Formula  System  Method  Remark  log₁₀ of the equilibrium fractional surface coverage of the undissociated molecule at 250 °C, reactions excluded
clean W(110) surface  tris(tert-butoxy)(hydroxy)silane adsorbed on a full inhibitor layer of butanethiol (bound by BuSH → C4H9S* + ½ H2; 6.1 per nm²), A = 1.48 nm², P = 10 Pa  transition-state theory on optB88-vdW//r2SCAN+rVV10  not checked against measurements; with estimated vibrations  -8.2
amorphous HfO2 surface bearing 6.7 OH groups per nm²  HfCl4 adsorbed on a full inhibitor layer of 1,3-dimethylimidazol-2-ylidene (bound by IMe + H* → C5H9N2*; 0.8 per nm²), A = 1.19 nm², P = 10 Pa  transition-state theory on ωB97M-V//r2SCAN+rVV10  not checked against measurements; one patch of a glass that a learned potential made; with estimated vibrations  0.0